Relaxed structures from a DFT study of these cases:
- C on O's site with added H near the interface of amorphous SiO2 on β-Ga2O3(-201)
- C on O's site near the interface of amorphous SiO2 on β-Ga2O3(-201)

They can include metastable forms and reference structures, such as a clean host or a free molecule. Learned potentials proposed many of the starting structures, and made any amorphous part.

A periodic cell (CGa60HO155Si33, charge +1), relaxed in r2SCAN:
250
Lattice="10.5862 0 0 0.3246 10.5813 0 0 0 27.0751" pbc="T T T"
Ga 4.09 6.837 0.298
Ga 7.998 0.601 0.363
Ga 10.267 2.897 0.621
Ga 1.759 4.768 0.685
O 9.784 1.116 0.836
O 3.51 5.168 0.856
O 5.816 7.173 0.892
O 8.05 9.399 0.877
O 8.973 6.55 1.043
O 1.421 3.04 1.138
O 2.069 0.336 1.221
Ga 6.375 8.84 1.282
O 10.769 8.892 1.252
O 6.95 1.637 1.42
O 3.03 8.003 1.379
O 4.115 2.381 1.473
O 6.292 4.48 1.452
O 5.136 10.111 1.515
O 9.076 3.862 1.57
O 0.831 5.986 1.679
Ga 4.556 4.092 2.206
Ga 9.039 8.45 2.24
Ga 0.158 0.077 2.262
Ga 5.316 1.211 2.329
Ga 7.446 3.246 2.294
Ga 6.58 6.108 2.321
Ga 2.478 2.096 2.404
Ga 1.473 7.552 2.423
Ga 3.522 9.61 2.405
Ga 9.694 5.466 2.527
O 7.205 7.992 2.952
O 9.525 10.051 3.244
O 0.8 1.51 3.318
O 1.707 9.316 3.326
O 5.784 2.875 3.446
O 2.99 3.67 3.422
O 7.953 5.306 3.439
O 5.08 5.676 3.394
O 10.04 7.291 3.406
O 3.492 0.745 3.459
O 6.351 0.1 3.649
O 8.529 2.286 3.664
O 0.135 4.387 3.727
O 4.529 8.54 3.671
O 2.309 6.537 3.788
Ga 8.032 0.599 4.134
Ga 10.239 2.684 4.158
Ga 1.845 4.819 4.232
Ga 4.035 6.877 4.249
Ga 6.201 9.02 4.221
Ga 5.575 3.098 5.236
Ga 1.536 9.429 5.219
Ga 3.4 0.943 5.298
Ga 7.77 5.233 5.28
Ga 9.929 7.337 5.271
O 5.08 1.435 5.89
O 7.265 3.557 5.869
O 9.459 5.661 5.877
O 1.018 7.782 5.859
O 3.209 9.847 5.854
O 0.053 0.053 6.012
O 7.863 0.731 6.027
O 10.121 2.822 6.04
O 6.573 6.448 5.967
O 8.721 8.538 5.975
O 2.268 2.149 6.107
O 4.436 4.258 6.097
O 1.671 4.926 6.102
O 3.825 7.041 6.101
O 6.007 9.145 6.054
Ga 8.405 2.479 6.942
Ga 6.07 0.258 6.987
Ga 9.392 10.058 7.034
Ga 0.699 1.565 7.094
Ga 2.869 3.696 7.116
Ga 10.506 4.575 7.106
Ga 5.042 5.837 7.053
Ga 2.067 6.68 7.095
Ga 7.21 7.915 7.079
Ga 4.2 8.798 7.138
O 9.445 1.23 8.064
O 6.704 1.885 8.123
O 8.933 3.966 8.12
O 3.266 5.414 8.137
O 0.534 6.089 8.136
O 5.435 7.549 8.091
O 2.656 8.214 8.121
O 7.597 9.701 8.062
O 4.852 10.368 8.086
O 1.084 3.315 8.163
O 6.144 4.805 8.225
O 1.7 0.513 8.338
O 8.274 6.838 8.253
O 10.399 8.973 8.252
O 3.919 2.654 8.422
Ga 9.95 7.298 8.837
Ga 5.56 3.23 8.867
Ga 7.808 5.186 8.924
Ga 1.493 9.421 8.864
Ga 3.391 0.949 8.961
H 7.084 1.55 8.957
Ga 7.437 9.702 9.945
Ga 9.147 1.454 9.951
Ga 0.908 3.375 10.046
Ga 3.108 5.464 10.004
Ga 5.27 7.543 9.976
O 6.993 7.999 10.374
O 9.12 10.265 10.403
O 4.856 5.794 10.464
O 0.274 1.755 10.604
O 6.335 3.235 10.565
O 2.615 3.797 10.621
O 9.843 7.334 10.691
O 4.164 8.787 10.695
O 1.296 9.438 10.702
O 5.92 0.186 10.812
O 3.109 1.099 10.777
O 7.706 5.344 10.776
O 2.009 6.717 10.774
C 7.721 2.543 10.962
O 10.355 4.55 10.962
Ga 7.988 7.024 11.646
Ga 10.171 9.178 11.581
Ga 0.456 6.158 11.718
Ga 2.645 8.307 11.753
Ga 1.414 0.633 11.856
Ga 8.721 4.006 11.913
Ga 5.854 4.884 11.893
Ga 4.627 10.352 11.904
Ga 6.556 1.475 12.097
Ga 3.463 2.707 12.054
O 8.612 8.637 12.465
O 6.334 6.52 12.632
O 10.357 0.1 12.689
O 4.81 1.56 12.675
O 2.92 9.963 12.669
O 4.226 4.318 12.761
O 0.713 7.857 12.832
O 1.882 2.229 12.951
O 1.425 5.103 13.006
O 8.998 5.935 12.992
O 3.617 7.205 13.004
O 5.661 9.353 13.226
O 9.653 2.946 13.338
O 6.932 3.858 13.259
O 7.512 0.6 13.545
Ga 9.251 1.179 13.585
Ga 3.116 5.578 13.555
Ga 7.439 9.378 13.63
Ga 0.79 3.507 13.713
Ga 5.31 7.612 13.73
Si 8.465 6.563 14.466
Si 0.59 7.904 14.466
O 7.378 7.786 14.593
Si 7.001 3.956 14.887
O 0.911 9.409 14.958
O 1.663 6.863 15.067
O 9.795 7.301 15.064
O 7.886 5.271 15.281
O 0.706 4.181 15.421
O 4.788 7.249 15.427
O 9.369 0.57 15.527
O 7.66 2.579 15.509
O 5.526 4.048 15.58
O 3.127 5.125 15.594
Si 1.486 5.484 15.923
Si 0.581 10.476 16.108
O 1.235 1.16 16.313
Si 8.115 1.324 16.402
Si 4.176 4.139 16.435
O 3.277 2.805 16.453
Si 4.845 8.073 16.77
O 3.918 9.434 16.835
O 6.932 0.327 16.858
O 6.385 8.501 17.125
Si 2.169 2.039 17.344
O 0.95 5.904 17.362
O 0.455 9.623 17.447
O 8.945 1.735 17.704
O 4.409 4.646 17.954
O 4.242 7.219 18.026
Si 6.78 9.794 17.996
O 8.089 4.139 18.168
O 3.063 1.1 18.278
O 1.303 2.979 18.338
Si 3.832 10.146 18.305
Si 10.754 6.278 18.736
O 9.133 6.429 18.672
Si 4.849 5.965 18.83
O 6.457 6.133 18.784
O 5.397 10.154 18.818
Si 8.459 2.737 18.871
Si 0.989 9.236 18.941
O 8.023 9.528 19.005
Si 7.886 5.472 19.077
O 2.579 9.473 19.116
O 0.743 7.68 19.243
O 7.086 2.177 19.53
Si 0.626 3.475 19.743
O 0.532 5.087 19.75
O 9.721 2.847 19.864
O 10.56 10.116 19.859
O 4.294 5.952 20.346
Si 9.008 9.801 20.277
O 7.884 4.984 20.618
Si 6.932 1.562 21.037
O 8.086 0.449 21.113
O 1.419 3.076 21.065
O 5.47 0.912 21.249
O 9.108 8.552 21.303
O 3.304 10.313 21.718
Si 4.386 5.621 21.949
Si 7.29 4.37 22.003
O 7.319 2.75 22.054
Si 4.137 0.834 22.165
O 3.545 2.317 22.223
O 5.728 4.744 22.154
Si 2.34 3.361 22.36
O 3.027 4.822 22.351
O 0.887 8.806 22.539
Si 9.826 8.665 22.763
Si 2.164 9.799 22.821
O 4.517 6.905 22.929
O 8.263 4.938 23.149
O 1.189 0.603 23.312
O 9.275 10.02 23.483
O 9.318 7.36 23.578
O 4.596 0.491 23.675
O 1.454 3.122 23.724
O 3.074 9.206 24.014
Si 8.265 6.23 24.123
O 6.728 6.649 24.258
Si 0.909 1.746 24.395
Si 5.216 7.184 24.399
Si 4.411 9.904 24.649
O 9.914 1.622 24.735
O 5.518 8.758 24.717
Si 8.992 0.256 24.876
O 7.671 0.728 25.648
O 8.719 5.795 25.596
O 4.264 6.648 25.577
O 1.644 1.452 25.828
O 9.93 9.71 25.894
O 4.074 10.517 26.112
O 0.237 7.233 26.292
O 1.809 9.386 26.32
Si 2.251 0.188 26.659
O 10.714 4.633 26.699
Si 0.376 8.786 26.672
Si 9.791 6.044 26.751

A periodic cell (CGa60HO155Si33, charge +2, net moment 1 μB), relaxed in r2SCAN:
250
Lattice="10.5862 0 0 0.3246 10.5813 0 0 0 27.0751" pbc="T T T"
Ga 4.13 6.798 0.272
Ga 8.015 0.567 0.352
Ga 10.305 2.871 0.572
Ga 1.785 4.755 0.67
O 9.794 1.101 0.843
O 3.546 5.135 0.883
O 5.848 7.139 0.895
O 8.074 9.376 0.898
O 8.991 6.518 1.046
O 1.464 3.019 1.125
O 2.097 0.358 1.215
Ga 6.401 8.808 1.272
O 10.783 8.876 1.25
O 6.945 1.607 1.406
O 3.07 7.972 1.352
O 4.176 2.374 1.54
O 9.114 3.831 1.542
O 6.311 4.456 1.477
O 5.17 10.099 1.498
O 0.862 5.962 1.673
Ga 7.486 3.21 2.242
Ga 0.15 0.052 2.254
Ga 4.585 4.192 2.285
Ga 6.658 6.101 2.316
Ga 9.068 8.423 2.251
Ga 5.412 1.104 2.416
Ga 1.51 7.527 2.398
Ga 3.55 9.578 2.36
Ga 2.397 2.058 2.453
Ga 9.728 5.438 2.515
O 7.235 7.96 2.961
O 0.772 1.491 3.332
O 1.758 9.289 3.289
O 9.551 10.02 3.258
O 3.53 0.759 3.426
O 5.706 2.819 3.43
O 3.015 3.641 3.378
O 7.997 5.276 3.44
O 5.145 5.683 3.412
O 10.08 7.261 3.406
O 8.51 2.26 3.629
O 6.415 0.04 3.665
O 0.17 4.35 3.706
O 4.568 8.538 3.66
O 2.362 6.5 3.76
Ga 8.084 0.571 4.178
Ga 10.2 2.682 4.18
Ga 1.87 4.794 4.228
Ga 4.073 6.874 4.253
Ga 6.246 8.97 4.263
Ga 1.583 9.362 5.173
Ga 3.447 0.894 5.297
Ga 5.598 3.045 5.277
Ga 7.793 5.192 5.288
Ga 9.963 7.282 5.273
O 7.294 3.51 5.835
O 1.063 7.729 5.846
O 3.237 9.804 5.84
O 5.125 1.359 5.857
O 9.489 5.613 5.878
O 0.412 10.564 5.915
O 7.922 0.702 6.044
O 10.092 2.783 6.05
O 6.613 6.388 6.026
O 8.745 8.475 5.978
O 2.288 2.102 6.069
O 4.442 4.217 6.083
O 1.697 4.871 6.087
O 3.888 6.99 6.088
O 6.047 9.131 6.082
Ga 0.71 1.512 6.971
Ga 2.112 6.594 7.044
Ga 9.425 10.003 6.963
Ga 6.108 0.338 7.138
Ga 8.312 2.426 7.096
Ga 2.902 3.632 7.147
Ga 10.511 4.519 7.112
Ga 5.082 5.753 7.104
Ga 7.231 7.896 7.127
Ga 4.301 8.757 7.075
O 9.613 1.099 8.005
O 8.948 3.93 8.144
O 3.289 5.379 8.115
O 0.556 6.069 8.128
O 5.486 7.525 8.089
O 2.782 8.094 8.084
O 7.645 9.68 8.082
O 4.835 10.334 8.106
O 6.772 1.865 8.154
O 1.097 3.284 8.151
O 10.45 8.947 8.246
O 6.109 4.689 8.332
O 8.275 6.797 8.309
O 1.629 0.451 8.375
O 3.919 2.568 8.389
Ga 1.632 9.23 8.801
Ga 7.786 5.131 8.926
Ga 9.958 7.267 8.855
Ga 3.361 0.912 9.006
Ga 5.59 3.04 8.996
Ga 10.22 0.575 9.661
Ga 5.276 7.717 9.948
H 8.257 2.333 10.015
Ga 0.884 3.476 10.027
Ga 3.105 5.573 9.97
Ga 7.44 9.929 9.95
O 6.986 8.185 10.403
O 4.795 6.021 10.47
O 1.116 9.678 10.529
O 9.138 10.345 10.501
O 2.576 3.936 10.608
O 4.131 8.948 10.647
O 0.391 1.848 10.699
O 2.001 6.887 10.721
O 9.817 7.365 10.708
O 5.938 0.438 10.821
O 3.122 1.17 10.812
O 7.633 5.253 10.794
O 5.556 3.276 10.855
O 10.32 4.654 10.916
C 8.207 2.369 11.101
Ga 7.937 7.108 11.614
Ga 0.501 6.222 11.699
Ga 10.19 9.174 11.695
Ga 5.697 4.98 11.825
Ga 2.755 8.325 11.815
Ga 4.645 10.479 11.947
Ga 1.494 0.769 12.025
Ga 3.512 2.865 12.014
Ga 6.34 1.891 12.101
Ga 8.746 4.271 12.081
O 8.612 8.68 12.513
O 6.355 6.531 12.622
O 10.387 0.18 12.698
O 2.9 9.98 12.665
Ga 9.108 1.437 12.782
O 4.679 1.607 12.829
O 0.722 7.919 12.826
O 4.17 4.46 12.852
O 1.931 2.357 12.986
O 1.422 5.192 13
O 8.952 6.01 12.968
O 3.677 7.266 13.026
O 6.931 3.742 13.208
O 5.677 9.403 13.174
O 7.473 0.792 13.343
O 9.67 3.125 13.314
Ga 7.45 9.568 13.589
Ga 3.083 5.702 13.693
Ga 0.813 3.589 13.76
Ga 5.399 7.667 13.77
Si 8.392 6.626 14.46
Si 0.56 7.936 14.482
O 7.344 7.888 14.558
Si 6.959 3.905 14.879
O 9.762 7.295 15.039
O 0.88 9.425 14.956
O 1.648 6.878 15.051
O 7.782 5.295 15.182
O 4.777 7.25 15.418
O 7.632 2.578 15.532
O 5.467 4.02 15.53
O 0.678 4.252 15.451
O 9.213 0.383 15.623
O 3.102 5.171 15.671
Si 1.463 5.534 15.985
Si 0.451 10.471 16.116
O 1.098 1.185 16.297
Si 8.08 1.284 16.399
O 3.196 2.804 16.41
Si 4.143 4.103 16.439
Si 4.805 8.053 16.785
O 6.819 0.381 16.885
O 3.853 9.39 16.851
O 6.336 8.507 17.138
Si 2.08 2.032 17.302
O 0.911 5.996 17.394
O 0.49 9.571 17.445
O 8.901 1.74 17.703
O 4.424 4.582 17.96
O 4.202 7.153 18.007
Si 6.714 9.819 17.998
O 2.979 1.083 18.22
O 8.102 4.169 18.173
O 1.271 3.006 18.318
Si 3.77 10.139 18.304
O 9.106 6.464 18.719
Si 4.833 5.921 18.827
O 6.435 6.129 18.784
Si 10.725 6.311 18.794
O 5.328 10.157 18.826
Si 8.447 2.751 18.862
Si 0.963 9.242 18.962
O 7.966 9.546 18.998
Si 7.868 5.485 19.095
O 2.552 9.474 19.168
O 0.717 7.697 19.333
O 7.067 2.222 19.536
Si 0.61 3.476 19.736
O 0.513 5.089 19.764
O 10.51 10.14 19.842
O 9.706 2.849 19.868
O 4.281 5.916 20.347
Si 8.961 9.814 20.26
O 7.851 4.993 20.635
Si 6.9 1.584 21.026
O 1.436 3.066 21.044
O 8.026 0.446 21.115
O 5.414 0.977 21.215
O 9.075 8.562 21.29
O 3.269 10.342 21.728
Si 7.267 4.364 22.013
Si 4.366 5.611 21.954
O 7.298 2.748 22.071
Si 4.121 0.842 22.17
O 5.706 4.74 22.19
O 3.505 2.307 22.347
Si 2.307 3.366 22.369
O 3.003 4.824 22.367
O 0.866 8.818 22.529
Si 9.806 8.664 22.738
Si 2.135 9.812 22.818
O 4.505 6.904 22.936
O 8.245 4.931 23.161
O 1.147 0.599 23.344
O 9.249 10.01 23.48
O 4.657 0.412 23.637
O 9.32 7.357 23.568
O 1.376 3.144 23.716
O 3.048 9.218 24.016
Si 8.264 6.232 24.111
O 6.737 6.682 24.265
Si 0.848 1.766 24.387
Si 5.204 7.153 24.405
Si 4.393 9.898 24.645
O 9.855 1.631 24.744
O 5.444 8.715 24.836
Si 8.96 0.245 24.864
O 8.726 5.788 25.588
O 4.275 6.534 25.571
O 7.638 0.692 25.657
O 1.563 1.485 25.848
O 9.924 9.715 25.899
O 3.717 0.019 26.077
O 0.246 7.226 26.297
O 1.808 9.393 26.334
Si 2.219 0.217 26.635
O 0.158 4.62 26.689
Si 9.802 6.029 26.733
Si 0.373 8.783 26.661

A periodic cell (CGa60HO155Si33, charge +2, net moment 1 μB), relaxed in r2SCAN:
250
Lattice="10.5862 0 0 0.3246 10.5813 0 0 0 27.0751" pbc="T T T"
Ga 8.012 0.577 0.348
Ga 4.109 6.808 0.288
Ga 10.284 2.88 0.602
Ga 1.779 4.747 0.667
O 9.794 1.102 0.829
O 3.526 5.149 0.872
O 5.829 7.153 0.893
O 8.063 9.377 0.868
O 9.002 6.539 1.038
O 2.067 0.333 1.212
O 1.427 3.033 1.155
O 10.793 8.865 1.234
Ga 6.386 8.824 1.262
O 6.977 1.616 1.421
O 3.048 7.983 1.364
O 4.131 2.368 1.47
O 6.312 4.47 1.455
O 5.143 10.095 1.489
O 9.104 3.841 1.577
O 0.857 5.95 1.687
Ga 0.183 0.062 2.239
Ga 4.577 4.075 2.205
Ga 9.06 8.411 2.206
Ga 5.331 1.193 2.304
Ga 7.464 3.231 2.282
Ga 6.594 6.1 2.323
Ga 2.491 2.078 2.399
Ga 1.492 7.533 2.399
Ga 3.534 9.592 2.381
Ga 9.72 5.442 2.516
O 7.217 7.978 2.95
O 9.555 10.014 3.209
O 0.806 1.493 3.33
O 1.727 9.294 3.311
O 3.493 0.725 3.447
O 5.81 2.862 3.441
O 3.018 3.64 3.435
O 7.977 5.301 3.439
O 5.104 5.658 3.409
O 10.062 7.263 3.397
O 6.355 0.087 3.619
O 8.535 2.277 3.675
O 4.535 8.534 3.668
O 0.142 4.382 3.764
O 2.323 6.529 3.788
Ga 8.055 0.562 4.051
Ga 10.246 2.671 4.161
Ga 1.872 4.804 4.204
Ga 4.05 6.867 4.238
Ga 6.207 9.016 4.209
Ga 5.609 3.064 5.229
Ga 9.962 7.296 5.249
Ga 1.568 9.404 5.193
Ga 3.404 0.933 5.28
Ga 7.783 5.217 5.268
O 7.937 0.621 5.938
O 5.085 1.402 5.864
O 7.296 3.554 5.896
O 9.46 5.642 5.916
O 1.039 7.765 5.86
O 3.225 9.838 5.861
O 0.097 0.025 6.01
O 6.592 6.41 6.005
O 8.751 8.474 5.973
O 2.276 2.135 6.134
O 10.089 2.837 6.076
O 4.472 4.219 6.111
O 1.717 4.902 6.093
O 3.846 7.023 6.099
O 6.019 9.137 6.051
Ga 8.345 2.297 6.859
Ga 6.103 0.273 7.016
Ga 10.593 4.569 7.019
Ga 9.432 9.992 6.986
Ga 0.712 1.537 7.105
Ga 2.923 3.663 7.127
Ga 5.047 5.807 7.053
Ga 2.095 6.678 7.088
Ga 7.216 7.917 7.058
Ga 4.229 8.793 7.121
O 9.513 1.215 8.031
O 6.85 1.779 7.966
O 7.625 9.649 8.043
O 3.274 5.397 8.135
O 0.544 6.074 8.117
O 5.442 7.525 8.1
O 2.69 8.199 8.129
O 4.889 10.338 8.124
O 1.057 3.316 8.191
O 8.906 4.081 8.299
O 6.081 4.749 8.284
O 8.247 6.858 8.291
O 10.417 8.953 8.261
O 1.726 0.5 8.359
O 3.972 2.627 8.451
Ga 5.736 2.999 8.668
Ga 9.954 7.274 8.819
Ga 1.516 9.402 8.856
Ga 3.417 0.93 8.976
Ga 7.622 5.323 9.017
H 9.387 3.849 9.108
Ga 9.156 1.39 9.885
Ga 7.407 9.771 9.903
Ga 3.134 5.479 9.987
Ga 5.249 7.619 9.964
Ga 0.956 3.337 10.084
O 6.54 3.049 10.428
O 6.968 8.063 10.411
O 9.106 10.25 10.406
O 4.853 5.873 10.514
O 0.281 1.727 10.596
O 2.634 3.825 10.639
O 9.809 7.301 10.687
O 4.157 8.857 10.7
O 1.29 9.429 10.7
O 3.121 1.125 10.796
C 7.789 2.58 10.835
O 2.011 6.725 10.751
O 5.965 0.263 10.885
O 10.291 4.515 10.92
O 7.577 5.339 10.872
Ga 10.173 9.186 11.585
Ga 0.459 6.148 11.664
Ga 7.974 7.077 11.664
Ga 2.633 8.341 11.744
Ga 1.416 0.65 11.855
Ga 4.617 10.414 11.913
Ga 5.756 5.066 12.015
Ga 3.434 2.783 12.085
Ga 8.668 4.07 12.051
Ga 6.523 1.579 12.158
O 8.633 8.651 12.502
O 10.365 0.109 12.692
O 4.79 1.663 12.699
O 6.337 6.632 12.735
O 2.915 9.994 12.68
O 4.175 4.41 12.823
O 0.697 7.855 12.816
O 1.857 2.264 12.952
O 1.393 5.112 12.974
O 8.939 5.925 13.001
O 3.603 7.257 12.995
O 6.888 3.841 13.242
O 5.652 9.445 13.265
O 9.635 2.971 13.359
O 7.528 0.663 13.485
Ga 9.281 1.188 13.605
Ga 3.034 5.678 13.634
Ga 7.44 9.424 13.627
Ga 0.777 3.535 13.736
Ga 5.251 7.725 13.777
Si 0.568 7.891 14.45
Si 8.421 6.59 14.485
O 7.404 7.867 14.648
Si 6.955 3.951 14.904
O 1.666 6.84 15.02
O 0.872 9.389 14.964
O 9.801 7.244 15.061
O 7.815 5.287 15.264
O 0.679 4.205 15.434
O 4.747 7.269 15.441
O 9.341 0.566 15.519
O 7.63 2.578 15.501
O 5.48 4.037 15.571
O 3.097 5.139 15.642
Si 1.458 5.499 15.957
Si 0.556 10.463 16.118
O 1.203 1.155 16.304
Si 8.092 1.327 16.412
O 3.244 2.793 16.433
Si 4.143 4.125 16.456
Si 4.807 8.072 16.804
O 6.912 0.326 16.854
O 3.875 9.426 16.862
O 6.347 8.501 17.144
Si 2.137 2.038 17.338
O 0.908 5.971 17.363
O 0.436 9.617 17.456
O 8.94 1.749 17.693
O 4.394 4.617 17.972
O 4.206 7.189 18.035
Si 6.753 9.798 18.006
O 8.095 4.148 18.17
O 3.03 1.108 18.279
O 1.281 3 18.316
Si 3.801 10.155 18.326
O 9.104 6.447 18.691
Si 4.828 5.945 18.848
O 6.434 6.121 18.777
Si 10.723 6.302 18.762
O 5.37 10.168 18.821
Si 8.462 2.744 18.876
Si 0.96 9.251 18.966
O 8 9.531 19.003
Si 7.866 5.474 19.088
O 2.549 9.487 19.139
O 0.715 7.697 19.279
O 7.089 2.176 19.521
Si 0.625 3.482 19.741
O 0.519 5.093 19.742
O 9.725 2.844 19.867
O 10.523 10.142 19.86
Si 8.977 9.8 20.285
O 4.28 5.937 20.361
O 7.86 4.98 20.623
Si 6.905 1.568 21.03
O 1.447 3.081 21.044
O 8.031 0.43 21.127
O 5.423 0.961 21.208
O 9.101 8.541 21.294
O 3.283 10.332 21.713
Si 7.274 4.364 22.013
Si 4.373 5.617 21.97
O 7.306 2.746 22.051
Si 4.125 0.838 22.168
O 5.713 4.737 22.172
O 3.522 2.311 22.306
Si 2.321 3.365 22.377
O 3.012 4.825 22.372
O 0.885 8.807 22.526
Si 9.826 8.651 22.752
Si 2.157 9.801 22.821
O 4.517 6.908 22.939
O 8.256 4.928 23.152
O 1.178 0.595 23.335
O 9.266 10.001 23.473
O 4.651 0.432 23.639
O 9.332 7.342 23.567
O 1.395 3.132 23.714
O 3.079 9.203 24.002
Si 8.27 6.225 24.117
O 6.739 6.664 24.254
Si 0.871 1.752 24.393
Si 5.217 7.167 24.413
Si 4.413 9.899 24.646
O 9.877 1.614 24.726
O 5.49 8.733 24.795
Si 8.977 0.234 24.865
O 7.654 0.689 25.644
O 8.726 5.788 25.591
O 4.274 6.581 25.575
O 1.593 1.477 25.842
O 9.935 9.695 25.884
O 4.057 10.575 26.079
O 0.264 7.215 26.28
O 1.82 9.391 26.305
Si 2.237 0.208 26.641
O 0.143 4.617 26.691
Si 9.809 6.032 26.734
Si 0.393 8.773 26.651
